According to r²SCAN+rVV10, Y2VTe5 (P-1) has an average volume per atom of 30.1 Å³ per atom.
At the r²SCAN level, Na2TcPb (P3m1) shows an average volume per atom of 25.4 Å³ per atom.
At the r²SCAN+U level, Y2NiSiO6 (I-42d) shows an average volume per atom of 12.0 Å³ per atom.
According to r²SCAN, CaCoCrVSe6 (C2/m) has an average volume per atom of 23.2 Å³ per atom.
According to r²SCAN+rVV10, MgSbTe (Cm) has an average volume per atom of 32.5 Å³ per atom.
At the r²SCAN+rVV10 level, CrFe3As3 (C2/m) shows an average volume per atom of 14.8 Å³ per atom.
According to r²SCAN+rVV10, Au2SnO4 (P1) has an average volume per atom of 13.9 Å³ per atom.
According to r²SCAN, Ca2Lu3Co5C5 (P42) has an average volume per atom of 14.8 Å³ per atom.
According to r²SCAN, BaBi (P-62m) has an average volume per atom of 45.8 Å³ per atom.
At the r²SCAN+rVV10 level, Zn2In2Se5 (C2) shows an average volume per atom of 25.9 Å³ per atom.
According to r²SCAN, Ca5Pm7Tl2Sn2N4 (P2/m) has an average volume per atom of 24.1 Å³ per atom.
At the r²SCAN level, BaZnW2Te6 (P-1) shows an average volume per atom of 32.0 Å³ per atom.
According to r²SCAN+U, FeMoO4 (P-421m) has an average volume per atom of 10.9 Å³ per atom.
At the r²SCAN level, Mo5B3 (I4/mcm) shows an average volume per atom of 11.7 Å³ per atom.
According to r²SCAN, Ta2Zn4N (R-3m) has an average volume per atom of 14.2 Å³ per atom.
At the r²SCAN+rVV10 level, PbGe3TeSe3 (Pm-3m) shows an average volume per atom of 25.0 Å³ per atom.
At the HSE level, Li6Ni3Fe5CrO15 (P-1) shows an average volume per atom of 8.9 Å³ per atom.
At the r²SCAN level, ZnMoN2 (R3m) shows an average volume per atom of 9.8 Å³ per atom.
According to r²SCAN, ScIrH3 (Cmcm) has an average volume per atom of 8.8 Å³ per atom.
At the r²SCAN level, MnFeHfN3 (P63mc) shows an average volume per atom of 11.8 Å³ per atom.
At the r²SCAN+U level, NiCoIr2O6 (P1) shows an average volume per atom of 10.5 Å³ per atom.
According to r²SCAN+rVV10, Cu2RuTe3 (C2/m) has an average volume per atom of 21.9 Å³ per atom.
At the r²SCAN+U+rVV10 level, PbMnO3 (R-3c) shows an average volume per atom of 11.4 Å³ per atom.
According to r²SCAN+rVV10, RhZrTe4 (Pmn21) has an average volume per atom of 27.7 Å³ per atom.